At the optB88-vdW level, NbPd2 (Immm) shows a density of states N(E) averaged over approximately EF ± 0.4 eV of 0.623 states/eV per atom. According to HSE03+SOC, MgZr6N (P-1) has a density of states N(E) averaged over approximately EF ± 0.4 eV of 0.745 states/eV per atom. At the PBEsol level, the point defect Hf_Zr (13-fold site) in Zr6CoIn2 (P-62m) (site fraction 1/18) shows a density of states N(E) averaged over approximately EF ± 0.4 eV of 1.104 states/eV per atom. According to HSE06, ordered Ba0.5Sr0.5NiPb3 (Amm2) has a density of states N(E) averaged over approximately EF ± 0.4 eV of 0.374 states/eV per atom. At the optB88-vdW level, Y substituting for Hf in Hf2CSn (R-3m) (1 in 14) shows a density of states N(E) averaged over approximately EF ± 0.4 eV of 0.415 states/eV per atom. According to MS1, Al substituting for Mg (11-fold site) in Mg4Ag2Cu (R-3m) (1 in 16) has a density of states N(E) averaged over approximately EF ± 0.4 eV of 0.315 states/eV per atom. At the LDA level, C49 TiSi2 (Cmcm) shows a density of states N(E) averaged over approximately EF ± 0.4 eV of 0.293 states/eV per atom. According to HSE06, the point defect In_Ga in Ca3GaO (Pm-3m) (site fraction 1/8) has a density of states N(E) averaged over approximately EF ± 0.4 eV of 0.412 states/eV per atom. At the r2SCAN level, Nb8Mo6FeNi (Fmmm) shows a density of states N(E) averaged over approximately EF ± 0.4 eV of 0.726 states/eV per atom. At the r2SCAN+D4 level, Cd2Cu3Ga (P63/mmc) (remark: doubtful) shows a density of states N(E) averaged over approximately EF ± 0.4 eV of 0.184 states/eV per atom. According to r2SCAN, a neutral Pt-on-Nb antisite in Nb2Mn3Pt (R-3m) (24-atom cell) has a density of states N(E) averaged over approximately EF ± 0.4 eV of 0.964 states/eV per atom. At the r2SCAN+SOC level, the point defect v_Ti^{0} (site 2 of 5) in Ti5Mo3N4 (Pmm2) (supercell of 24 atoms) shows a density of states N(E) averaged over approximately EF ± 0.4 eV of 0.585 states/eV per atom. At the PBEsol level, MoCo3Al2 (P4/mmm) shows a density of states N(E) averaged over approximately EF ± 0.4 eV of 0.580 states/eV per atom. According to HSE12s, HfZr2MoC4 (P-1) has a density of states N(E) averaged over approximately EF ± 0.4 eV of 0.267 states/eV per atom. At the HSE06 level, a neutral Mg vacancy in MgGa6Al (P4/mmm) (32-atom cell) shows a density of states N(E) averaged over approximately EF ± 0.4 eV of 0.326 states/eV per atom. At the PBEsol level, the point defect Fe_Rh in RhInBi (F-43m) (site fraction 1/8) shows a density of states N(E) averaged over approximately EF ± 0.4 eV of 0.512 states/eV per atom, a DOS spin polarization near EF of -14.96 %, a cell spin magnetic moment of 1.86 μ_B and a largest atomic spin magnetic moment of 2.113 μ_B.